Computed values

rev-vdW-DF2 run on Ni(111) (clean surface), ordered monolayer of the carboxylic acid C7H5F9O2 (R-COOH → RCOO* + ½ H2, R = 1H,1H,2H,2H-perfluorohexyl), 2.4 molecules per nm², 1 per cell (remark: this kind of calculation missed its lab check) finished: adlayer thickness from the outermost atom of the uncoated surface to that of the adsorbates, disregarding hydrogen = 7.4 Å
rev-vdW-DF2 run on Al(111) (clean surface), ordered monolayer of the alkyne C6H10 (R-C≡CH → RCC* + ½ H2, R = butyl), 4.84 molecules per nm², 1 per cell (remark: this kind of calculation missed its lab check) finished: adlayer thickness from the outermost atom of the uncoated surface to that of the adsorbates, disregarding hydrogen = 7.2 Å
rev-vdW-DF2 run on bare TiN(100) surface, ordered monolayer of the thiol C6HF5S (R-SH → RS* + ½ H2, R = pentafluorophenyl), 3.74 molecules per nm², 2 per cell (remark: this kind of calculation missed its lab check) finished: adlayer thickness from the outermost atom of the uncoated surface to that of the adsorbates, disregarding hydrogen = 7.2 Å